formula	space group	system	theory	remark	frequency of the lowest Γ-point optical mode (negative values denote imaginary frequencies) [cm^-1]
TiAu₂Zn	P4/mmm	lattice parameters set to TiAu₂Al values	SevenNet-l3i5 (machine-learned potential)	doubtful: it relaxed to a cell whose proportions differ from the given one's by over 8%	47.49
Sc₆ZrNb	Pmm2	-	MACE-MPA-0 (machine-learned potential)	-	92.96
C₂H₁₂Ga₂N₂	P2₁/c	4 GPa	rVV10	-	46.78
Ba2SrIn3Si3H3	R3	-	MACE-MPA-0 (machine-learned potential)	-	59.03